BEEF-vdW on rescaled rev-vdW-DF2 geometries gives subsurface chlorine occupying an interstitial position in Al-terminated NiAl(100) (1.5 Cl atoms/nm², lowest-energy site 2.15–4.3 Å below the surface) (remark: the same calculation in rev-vdW-DF2 missed its lab check on pure metals; a host atom moved far off its site; metastable, as a structure with a displaced host atom lies over 1 eV lower) an energy relative to the Cl adatom of 7.54 eV.